Crystal; Case; Functional; Remark; Infrared intensity (per cell, field normal to the surface) [km/mol]
hydroxylated α-cristobalite SiO2(101) (single silanols, 4.9 OH/nm²); band of the O-H stretch of weakly hydrogen-bonded OH bonded to Si (one mode per cell) at the reacting site before the step O-MoCl4* + SiH4 → O-MoHCl3* + SiH3Cl (earlier: MoCl5 binds at O-H and loses Cl as HCl), cell covering 1.6 square nanometres; rev-vdW-DF2; not checked against measurements; 150